At the HSE06 (partly with r2SCAN force constants) + T-matrix and Boltzmann transport level, a substitutional Te impurity at the C site (Te(C)) in 4H-SiC (4H polytype, quasicubic carbon site, +2 charge state, defect density 1 × 10²⁰ cm⁻³, without phonon-electron scattering) (remark: the same calculation in r2SCAN missed its lab check on dopants that give free carriers; from a small supercell, whose images affect the defect strongly) shows a mean phonon-defect scattering rate τ⁻¹ at 2 THz from the mass perturbation V_M alone of 1.6 ns⁻¹, a mean phonon-defect scattering rate τ⁻¹ at 3 THz from the mass perturbation V_M alone of 14 ns⁻¹, a mean phonon-defect scattering rate τ⁻¹ at 4 THz from the mass perturbation V_M alone of 110 ns⁻¹, a mean phonon-defect scattering rate τ⁻¹ at 6 THz from the mass perturbation V_M alone of 280 ns⁻¹, a mean phonon-defect scattering rate τ⁻¹ at 8 THz from the mass perturbation V_M alone of 76 ns⁻¹ and a mean phonon-defect scattering rate τ⁻¹ at 12 THz from the mass perturbation V_M alone of 77 ns⁻¹.